LDA on r²SCAN+rVV10 geometries gives a free-standing (001) film of 6 cation layers cut from polar orthorhombic (Pca21) Hf0.5Zr0.5O2 (polar axis c, Hf and Zr in alternate planes, 1×2 cell, with 1 × (OH⁻ added on the positive face and H⁺ added on the negative face) per 53 Å² cell) (remark: not checked against measurements; includes the effect of the field from its faces' net charge; rough, as the bare film leaves this phase) an energy of reaction of the pristine film with H2O, per charge pair formed on its faces (negative if exothermic) of -0.677 eV.
PBEsol on r²SCAN+rVV10 geometries predicts that a cubic-derived (Fm-3m) HfO2 (100) film with 6 layers of metal ions and vacuum on both sides (with 1 H2O taken up on each face per 25 Å² cell) (remark: the same calculation in r2SCAN+rVV10 missed its lab check; the film left that phase as it relaxed, and what it became depends on the search; the bare film was held to its symmetry) has an integral adsorption energy per H2O, starting from the uncovered film (negative for exothermic uptake) of -4.166 eV.
HSE06 on r²SCAN+rVV10 geometries predicts that a substrate-free ZrO2 film 6 cation layers thick, cut parallel to the (100) plane of the antipolar Pbca crystal (indexed on a 10.1 × 5.3 × 5.1 Å cell, with 3 H2O taken up on each face per 27 Å² cell) (remark: the same calculation in r2SCAN+rVV10 missed its lab check; the bare film is only metastable) has an integral adsorption energy per H2O, starting from the uncovered film (negative for exothermic uptake) of -1.152 eV.
r²SCAN on r²SCAN+rVV10 geometries predicts that an isolated ZnO(0001) slab of 6 cation planes built from the P6_3mc wurtzite phase (2×2 cell, with 1 × (O²⁻ added on the positive face and O²⁻ taken off on the negative face) per 36 Å² cell) (remark: not checked against measurements; unsure, as the film's gap is nearly or fully closed in r2SCAN+rVV10; the bare film is only metastable) has a reaction energy per pair of charges placed on the surfaces, relative to the clean slab (negative if favourable) of -1.183 eV.